Computed values

DFT (LDA) run on (110) InN5Sc3Y surface in I4mm, #107, 9.2 Å film finished: electron affinity = 3.2 eV
DFT-r2SCAN run on monoclinic ZrO2 in P21/c, (100) surface, 10.1 Å film finished: electron affinity = 3.5 eV; vs experiment: ZrO2 (phase not stated): electron affinity 2.5 eV